DFT results

crystal; symmetry; system; theory; remark; formation energy [eV]
ordered Sn0.375Si0.625; Pm, No. 6; neutral vacant silicon site (VSi) (site 5 of 5), 32-atom cell, Sn-rich; r²SCAN; -; 2.93
Sn2 Sr3 Zn2; Immm, No. 71; neutral vacant strontium site (VSr) (12-fold site), 35-atom cell, from the pure elements; r²SCAN; -; 3.25
ordered Hf1.5Zr1.5CN2; P3m1, No. 156; neutral vacant zirconium site (VZr) (site 1 of 3), 36-atom cell, from the pure elements; PET-OMAD-S (machine-learned potential); -; 5.72
Au5 Ba4 Ge3; Cm, No. 8; neutral vacant barium site (VBa) (next to 6 Au, 1 Ba and 6 Ge), 36-atom cell, from the pure elements; TM; doubtful: it includes the strain energy of another functional's geometry; 3.26
Co1 Nb1 Te2; P3m1, No. 156; neutral vacant tellurium site (VTe) (4-fold site), 36-atom cell, from the pure elements; HSE; doubtful: it includes the strain energy of another functional's geometry; 2.58
BaZn3P3; Pm-3n; neutral P vacancy, 28-atom cell, from the pure elements; HSE; doubtful: it includes the strain energy of another functional's geometry; 1.09
Mo2 Nb2 W3; R-3m, No. 166; neutral vacant niobium site (VNb), 28-atom cell, from the pure elements; GGA-PBEsol; -; 4.03
ordered Ru2ZnSn0.5Ge0.5; P4/mmm, No. 123; neutral vacant zinc site (VZn) (14-fold site), 32-atom cell, from the pure elements; r²SCAN; -; 1.97
Hg1 In2 S4; I4_1/amd, No. 141; neutral vacant indium site (VIn), 28-atom cell, from the pure elements; r2SCAN-L; doubtful: it includes the strain energy of another functional's geometry; 5.60
Ca1 Ge3 Zn4; P4/mmm, No. 123; neutral oxygen interstitial (O_i), 32-atom cell, from the pure elements; optB86b-vdW; doubtful: it includes the strain energy of another functional's geometry; -0.89
Fe2 Hf1 O6 Pb1; Amm2, No. 38; neutral vacant oxygen site (VO) (next to 2 Fe and 1 Hf), 30-atom cell, from the pure elements; BEEF-vdW; "not the ground state; doubtful: it includes the strain energy of another functional's geometry"; 3.73
As2 Na1 Pt1 Rb1; C2/c, No. 15; neutral vacant sodium site (VNa), 30-atom cell, from the pure elements; MACE-MPA-0 (machine-learned potential); -; 0.75
Y3 Zn11; C2/m, No. 12; neutral oxygen interstitial (O_i), 28-atom cell, Y-rich; MS-B86bl; doubtful: it includes the strain energy of another functional's geometry; -2.73
Ca3 Cu7 Zn2; C2/m, No. 12; neutral vacant copper site (VCu) (6-fold site), 36-atom cell, from the pure elements; r2SCAN+D4; doubtful: it includes the strain energy of another functional's geometry; 1.18
Al2 Co2 Ge1; P-3m1, No. 164; neutral cobalt self-interstitial (Co_i), 30-atom cell, from the pure elements; r2SCAN+rVV10; -; -0.88
Fe2 Si3; P-3m1, No. 164; neutral silicon-on-iron antisite (SiFe), 30-atom cell, Si-rich; PET-OMat-S (machine-learned potential); -; 0.53
In3GaAl3P7; Imm2; neutral Li interstitial, 28-atom cell, from the pure elements; rev-vdW-DF2; doubtful: it includes the strain energy of another functional's geometry; 0.55
ordered InP0.375As0.625; R3m, No. 160; neutral vacant arsenic site (VAs) (site 5 of 5), 48-atom cell, from the pure elements; HSE; doubtful: it includes the strain energy of another functional's geometry; 3.06
ordered CaZn2In1.5Ga0.5; P-4m2, No. 115; neutral calcium-on-indium antisite (CaIn) (5-fold site), 30-atom cell, from the pure elements; HSE; doubtful: it includes the strain energy of another functional's geometry; 0.77
Ag9 Al2 Sn1; P4/mmm, No. 123; neutral vacant silver site (VAg) (site 2 of 4), 24-atom cell, from the pure elements; r²SCAN; -; 0.81
Ge2 Hf1 Ti2; P4/mbm, No. 127; neutral vacant hafnium site (VHf), 30-atom cell, from the pure elements; PET-MAD-S 1.6 (machine-learned potential); -; 2.86
C5 Mo4 Si1 W2; P3m1, No. 156; neutral silicon-on-molybdenum antisite (SiMo) (site 2 of 4), 48-atom cell, from the pure elements; GGA-PBEsol; -; 3.58
Ni3 Si4 Ti1; Pmc2_1, No. 26; neutral vacant nickel site (VNi) (8-fold site), 32-atom cell, from the pure elements; HSE; doubtful: it includes the strain energy of another functional's geometry; 2.02
Al3 C3 Hf4 Ti2; C2/c, No. 15; neutral vacant carbon site (VC) (site 1 of 2), 24-atom cell, from the pure elements; AM05; doubtful: it includes the strain energy of another functional's geometry; 3.17